Q: What does DFT (r2SCAN) give for monoclinic KLiTaNbO6 (C2) (remark: doubtful: it includes the strain energy of another functional's geometry)?
A: The ΔE_mix vs. C2 KLiTa2O6 and C2 KLiNb2O6 is -1.401 meV atom⁻¹.